- V2PdAuNi8 in No. 115: PET-OMat-S (machine-learned potential) energy of mixing from VPdNi4 and VAuNi4 in the F-43m structure -2.399 meV/atom